Computed values

the dissociation of SiI3N(C(CH3)(NCH3))(CH3)* into Me-amd* and SiI3* on Co/Si-terminated CoSi2(110) (Me-amd: N,N'-dimethylacetamidinate) was studied in rev-vdW-DF2 (remark: this method missed its lab check; the saddle is mainly another motion than the bond's breaking; further bonds break past the saddle), where its ETS − E(gas-phase reactant) equals -0.64 eV. Within RPBE//rev-vdW-DF2, the dissociation of adsorbed SiH2Cl2 into adsorbed SiH2Cl and Cl on Br-covered, Si-terminated tetragonal WSi2(112) (6.4 Br nm⁻²) (periodic surface cell of 1.24 square nanometres) (remark: the layer has a lower arrangement that the search missed; the surface itself rearranges) is found to have an ETS − E(gas-phase reactant) of 3.12 eV and a ΔEa,app (covered − clean), with gas-phase reference states of 2.34 eV. Within RPBE//rev-vdW-DF2, the bond scission step Al(CH3)Cl2* → Al(CH3)Cl* + Cl* on the Al/Co-terminated (110) facet of CoAl decorated with Al adatoms at 13.2 nm⁻² (periodic surface cell of 0.91 square nanometres) (remark: the saddle has no imaginary mode on a rigid slab; a reactant or product has no intact minimum; further bonds break past the saddle) is found to have an ETS − E(gas-phase reactant) of -0.81 eV. the reaction IrF6* → IrF5* + F* on Si-terminated IrSi(011) (axes b < a < c) precovered with 7.6 Cl per nm² (1.57 nm² cell) was studied in rev-vdW-DF2 (remark: this method missed its lab check on clean surfaces' barriers; the barrier may be too high, as the path starts above the reactants' lowest state; the layer rearranges into a higher form than its reference, and a lower one may exist; any barrier to entering the layer is left out; the saddle is mainly another motion than the bond's breaking), where its ETS − E(gas-phase reactant) equals -2.07 eV. Within rev-vdW-DF2, Rh(acac)(CO)2* → Rh(CH3C(O)CHC(CH2)O)(CO)2* + H* on Rh(211) with an B precoverage of 11.2 per nm² (1.78 nm² cell, acac: acetylacetonate) (remark: this method missed its lab check on clean surfaces' barriers) is found to have an ETS − E(gas-phase reactant) of -2.86 eV. the elementary step CH3OH* → CH2OH* + H* on CH2CHCHCH2-covered Mo(110) with 1.8 preadsorbed CH2CHCHCH2 per nm² (periodic surface cell of 1.12 square nanometres) was studied in optB88-vdW//rev-vdW-DF2 (remark: the same calculation in rev-vdW-DF2 missed its lab check on clean surfaces' barriers; the layer has a lower arrangement that the search missed; any barrier to entering the layer is left out), where its ETS − E(gas-phase reactant) equals 0.09 eV. Within RPBE//rev-vdW-DF2, the elementary step HCHO* → HCO* + H* on CH3-covered Ru(0001) with 5.9 preadsorbed CH3 per nm² (periodic surface cell of 1.02 square nanometres) (remark: any barrier to entering the layer is left out) is found to have an ETS − E(gas-phase reactant) of -0.20 eV. the decomposition of SiH3CH3* to SiH2CH3* + H* over Ni/Si-terminated NiSi(111) in the presence of preadsorbed atomic chlorine (6.9 atoms/nm²) (periodic surface cell of 1.16 square nanometres) was studied in optB88-vdW//rev-vdW-DF2 (remark: the same calculation in rev-vdW-DF2 missed its lab check on clean surfaces' barriers; the saddle has no imaginary mode on a rigid slab; the surface itself rearranges; any barrier to entering the layer is left out), where its ETS − E(gas-phase reactant) equals 0.18 eV. Within r²SCAN+rVV10//rev-vdW-DF2, the elementary step Al(CH3)2Cl* + * → Al(CH3)2* + Cl* on Co(0001) (remark: the same calculation in rev-vdW-DF2 missed its lab check; it probably has a faster way to split; only an estimate, as no saddle converged; a reactant or product has no intact minimum; further bonds break past the saddle) is found to have an ETS − E(gas-phase reactant) of -0.27 eV. the reaction Ru(chd)(CO)3* → Ru(CO)3* + chd* on Al-terminated RuAl(100) precovered with 4.3 C2H5 per nm² (1.61 nm² cell, chd: 1,3-cyclohexadiene) was studied in rev-vdW-DF2 (remark: this method missed its lab check on clean surfaces' barriers; any barrier to entering the layer is left out), where its ETS − E(gas-phase reactant) equals 0.19 eV. Within optB88-vdW//rev-vdW-DF2, the dissociation of adsorbed MoOCl4 into adsorbed MoCl4 and O on I-covered, Si-terminated tetragonal MoSi2(112) (5.6 I nm⁻²) (periodic surface cell of 1.24 square nanometres) (remark: the same calculation in rev-vdW-DF2 missed its lab check on clean surfaces' barriers; the barrier may be too high, as the path starts above the reactants' lowest state; the surface itself rearranges; the layer rearranges into a higher form than its reference, and a lower one may exist; the search may have missed a lower arrangement of the layer; any barrier to entering the layer is left out) is found to have an ETS − E(gas-phase reactant) of 0.11 eV. the reaction Si2Cl6* → SiCl2SiCl3* + Cl* on Ni-terminated δ-Ni2Si(100) (axes b < a < c) precovered with 3.8 Cl per nm² (1.05 nm² cell) was studied in optB88-vdW//rev-vdW-DF2 (remark: the same calculation in rev-vdW-DF2 missed its lab check on clean surfaces' barriers; the layer rearranges into a higher form than its reference, and a lower one may exist; any barrier to entering the layer is left out; DFT didn't follow the whole path), where its ETS − E(gas-phase reactant) equals -0.81 eV. the reaction Ti(N(CH3)2)3(Cp)* → Ti(cyclo[CCHCHCHCH])(N(CH3)2)3* + H* on Si-terminated C54-TiSi2(111) precovered with 8.8 Cl per nm² (periodic surface cell of 1.82 square nanometres) was studied in rev-vdW-DF2 (remark: this method missed its lab check on clean surfaces' barriers; the surface itself rearranges; counts from the reactant's rearranged layer; the top may be too high, as its layer is in a higher form than the reactant's; may include a further rebuilding of the surface), where its ETS − E(gas-phase reactant) equals 2.20 eV. Within optB88-vdW//rev-vdW-DF2, the reaction CH3CH(CH3)OH* → CH3CH(CH3)O* + H* on Ir(111) precovered with 2.9 CH2CHCH2 per nm² (1.03 nm² cell) (remark: the same calculation in rev-vdW-DF2 missed its lab check on clean surfaces' barriers; any barrier to entering the layer is left out) is found to have an ETS − E(gas-phase reactant) of -0.04 eV. the reaction Al(CH3)2Cl* → Al(CH3)Cl* + CH3* on Al-terminated Al3Ti(110) precovered with 8.6 Br per nm² (1.4 nm² cell) was studied in optB88-vdW//rev-vdW-DF2 (remark: the same calculation in rev-vdW-DF2 missed its lab check on clean surfaces' barriers; the layer has a lower arrangement that the search missed; counts from the reactant's rearranged layer; the top may be too high, as its layer is in a higher form than the reactant's; may include a further rebuilding of the surface; a lower path, on which other bonds change too, may exist; only an estimate, as no saddle converged), where its ETS − E(gas-phase reactant) equals 4.34 eV. the Si3H8* → SiH3SiHSiH3* + H* elementary reaction on Si-terminated PtSi ((011) facet, axes b < a < c) with an F precoverage of 5.1 per nm² (periodic surface cell of 1.58 square nanometres) was studied in RPBE//rev-vdW-DF2 (remark: any barrier to entering the layer is left out), where its ETS − E(gas-phase reactant) equals 1.17 eV. the reaction Ta(CH3)3Cl2* → Ta(CH3)2Cl2* + CH3* on Al-terminated Al3Ta(110) precovered with 5.0 C2H5 per nm² (1.4 nm² cell) was studied in RPBE//rev-vdW-DF2 (remark: the barrier may be too high, as the path starts above the reactants' lowest state; a lower path may have been missed; DFT didn't follow the whole path), where its ETS − E(gas-phase reactant) equals 2.53 eV. the elementary step MoO2Br2* → MoO2Br* + Br* on the Si termination of Mo3Si(110) at 11.8 nm⁻² O precoverage (periodic surface cell of 1.35 square nanometres) was studied in rev-vdW-DF2 (remark: this method missed its lab check on clean surfaces' barriers; the layer has a lower arrangement that the search missed; the saddle has no imaginary mode on a rigid slab; the surface itself rearranges; the layer rearranges into a higher form than its reference, and a lower one may exist; any barrier to entering the layer is left out), where its ETS − E(gas-phase reactant) equals -1.81 eV.